Calculated properties

- Cs$_2$HBr in P4/mmm: G₀W₀@r²SCAN, before the exciton theoretical fundamental gap from G0W0 without electron–hole interaction 5.39 eV